Simulation summary

[r2SCAN+D3(BJ)] Ta2HfS2Se4 (P3m1, trigonal): energy of formation = -1.16 eV per atom
[GGA-PBEsol] Ti3VO8 (Immm, orthorhombic), biaxially strained by +1.5% in the (100) plane: theoretical band gap = 0.00 eV
[LDA] ZrFeCoGa (F-43m, cubic): energy of formation = -0.48 eV per atom
[r²SCAN] ReMn2Ga (Fm-3m) (remark: doubtful: the average over energy may be far from the value at the Fermi level itself, and can even change the other way): density of states within about 0.2 eV of the Fermi level = 0.518 states/eV per atom
[MS0] Sc3O (P6322, hexagonal): volume = 18.3 Å³ per atom
[GGA-PBEsol] lithium niobite (LiNbO2), [11-20] axis strained uniaxially by -3.6%: mean electron mass = 1.28 electron masses
[TM] cubic perovskite BaMoO3 (Pm-3m, cubic): volume = 13.2 Å³ per atom
[r²SCAN] La2Ru2CPb2 (C2/m, monoclinic), P = 1 GPa: lattice constant a = 11.98 Å, lattice constant b = 4.365 Å, lattice constant c = 7.686 Å, density = 9.414 g/cm³, mean distance to the nearest neighbour = 2.379 Å, shortest distance from C to its first shell of neighbours = 1.855 Å
[PET-MAD-S 1.6 (machine-learned potential)] GeBi2S2Te2 (Imm2, orthorhombic): energy of formation = -0.17 eV per atom
[OFR2] NbRu8 (I4/mmm): volume = 13.9 Å³ per atom
[HSE] Ba3BiAs4 (Immm, orthorhombic), [001] axis strained uniaxially by +1.5%: volume = 33.9 Å³ per atom
[HSE06+BSE] MgZnC (P4222, tetragonal): median energy of the optical transitions = 4.420 eV